r2SCAN+U predicts that trigonal ZnMnAsO6 (#163) (at 300 K) has a median mean free path of heat-carrying phonons of 19 nm, a median speed of heat-carrying phonons of 3.3 km s⁻¹ and a median relaxation time τ of the heat carriers of 5.0 ps.
HSE06 + SOC gives hexagonal SrAgP (#194) an a-axis electrical conductivity per relaxation time σ/τ of the undoped material at 600 K of 0.0016 ×10¹⁸ per Ω m s, an a-axis electrical conductivity per relaxation time σ/τ of the undoped material at 900 K of 0.067 ×10¹⁸ per Ω m s, an undoped electrical conductivity over relaxation time along the c axis at 600 K of 0.00033 ×10¹⁸ per Ω m s and an undoped electrical conductivity over relaxation time along the c axis at 900 K of 0.013 ×10¹⁸ per Ω m s.
r2SCAN gives alpha-PbO2-type MgF2 a specific heat at constant volume at 298 K of 0.965 J/(g K).
HSE06 + SOC predicts that electrons as charge carriers in monoclinic BaO2 (#15) has a 300 K Seebeck coefficient when doped to 1e+18 carriers per cubic centimeter of -530 uV/K, a 300 K Seebeck coefficient when doped to 1e+19 carriers per cubic centimeter of -334 uV/K, a 300 K Seebeck coefficient when doped to 1e+20 carriers per cubic centimeter of -152 uV/K and a 300 K Seebeck coefficient when doped to 1e+21 carriers per cubic centimeter of -44 uV/K.